Computed values

At the r2SCAN+D4 level, 1T-PtS₂ shows a minimum vertical separation between the two highest valence bands near the VBM of 0.86 eV, a minimum eigenvalue of the hole effective-mass tensor of 0.78 mₑ, a mh* along the heaviest direction of 0.84 mₑ and a splitting between the top two valence bands at the VBM of 0.96 eV.